Calculated properties

rhombohedral KSiB3 (R-3m)
functional: r2SCAN+rVV10
average volume per atom: 12.8 A^3/atom

monoclinic FeReF7 (Cm)
functional: r2SCAN+U
net spin moment: 0.22 μB/atom